With mBEEF, we obtain for tetragonal LaSr (space group P4/nmm, no. 129) a formation energy of 0.1 eV per atom.